Within r²SCAN+rVV10, vacancy-compensated Sr-doped Pca2₁ HfO₂, Sr on 3.12% of cation sites and vacancies on 1.56% of O sites ((001)-oriented film at 0% epitaxial strain, biaxial, one Hf₃₁SrO₆₃ special quasirandom structure, uniform switching through the Pbcm phase, oxygen ions passing through the cation planes) is found to have a mean distance moved by the anions relative to the cations of 0.684 Å and an average dynamical charge per anion along the switching path of -2.04 e. Within r²SCAN+rVV10, w-ZnO:Be with Be at 16.7% of cation sites (zero stress, single Zn₄₀Be₈O₄₈ SQS, homogeneous polarization switching via the nonpolar h-BN-like phase) is found to have a mean distance moved by the anions relative to the cations of 1.218 Å and an average dynamical charge per anion along the switching path of -1.99 e. vacancy-compensated Al-doped Pca2₁ HfO₂, Al on 6.25% of cation sites and vacancies on 1.56% of O sites ((001) epitaxial film, biaxial strain of -3%, alloy modelled by one Hf₃₀Al₂O₆₃ SQS, spatially uniform switching via a tetragonal structure) was studied in r²SCAN+rVV10, where its mean distance moved by the anions relative to the cations equals 0.529 Å and its average dynamical charge per anion along the switching path equals -2.06 e. Within r²SCAN+rVV10, Al–Ga co-doped polar o-phase Hf₀.₅Zr₀.₅O₂ (Pca2_1) with Al on 3.12% and Ga on 3.12% of cation sites, compensated by vacancies on 1.56% of O sites (stress-free, single Hf₁₅Zr₁₅AlGaO₆₃ special quasirandom structure, collective polarization reversal through the Pbcm intermediate with oxygen crossing the cation planes) is found to have a mean distance moved by the anions relative to the cations of 0.750 Å and an average dynamical charge per anion along the switching path of -2.02 e. w-Al₀.₇₅Sc₀.₂₅N:La with La at 8.33% of cation sites (biaxially strained (-3%) (0001) film, single Al₃₂Sc₁₂La₄N₄₈ SQS, coherent polarization reversal through the layered hexagonal phase) was studied in r²SCAN+rVV10, where its mean distance moved by the anions relative to the cations equals 1.271 Å and its average dynamical charge per anion along the switching path equals -2.89 e. Within r²SCAN+rVV10, polar orthorhombic (Pca21) Hf0.5Zr0.5O2 with La on 6.25% of the cation sites, Ti on 3.12% of the cation sites and compensating vacancies on 1.56% of the O sites (stress-free, one quasi-random Zr15Hf14La2TiO63 cell, uniform polarization reversal with oxygen crossing the cation planes, through Pbcm) is found to have a mean distance moved by the anions relative to the cations of 0.707 Å and an average dynamical charge per anion along the switching path of -2.03 e. Within r²SCAN+rVV10, w-AlN:In with In at 33.3% of cation sites (biaxially strained (-2%) (0001) film, single Al₃₂In₁₆N₄₈ SQS, coherent polarization reversal through the layered hexagonal phase) is found to have a mean distance moved by the anions relative to the cations of 1.337 Å and an average dynamical charge per anion along the switching path of -2.92 e. vacancy-compensated Sc-doped Pca2₁ Hf₀.₅Zr₀.₅O₂, Sc on 6.25% of cation sites and vacancies on 1.56% of O sites (all stresses relaxed to zero, one SQS model Hf₁₅Zr₁₅Sc₂O₆₃, homogeneous (not domain-wall) switching with polar and spacer layers swapped) was studied in r²SCAN+rVV10, where its mean distance moved by the anions relative to the cations equals 0.540 Å and its average dynamical charge per anion along the switching path equals -1.96 e.